Formula	System	Functional	Remark	Result
a-TiO2 slab with 4.1 surface OH per nm²	MoCl5 adsorbed on a full inhibitor layer of bis(dimethylamino)dimethylsilane (bound by SiMe2(NMe2)2 + H* → SiC4H12N* + C2H7N; 2.0 per nm²), less one molecule per cell,, 1.46 nm² supercell	optB88-vdW//r2SCAN+rVV10	not checked against measurements; one patch of a glass that a learned potential made	energy change on adsorption of the intact molecule (negative if bound) -1.55 eV
amorphous phase of In-Ga-Zn-O with 1:3:2 cation stoichiometry	O atom (bonded to 1 Ga and 2 Zn; 3.01 Å from the defect) at an O vacancy (charge +2; the missing O was bonded to 3 Ga; nearest metals Ga at 2.3 Å, Ga at 2.6 Å, Ga at 2.8 Å, Ga at 2.8 Å and Zn at 2.9 Å)	DFT (r2SCAN)	not checked against measurements; a learned potential made the glass; without the cell's charged background, about 0.2 eV higher per unit of positive charge; with the core hole its sign may differ	O 1s binding energy shift in the initial-state approximation, relative to the O mean in the pristine film -0.65 eV; O 1s binding energy shift without final-state effects, relative to the same atom in the absence of the defect 0.07 eV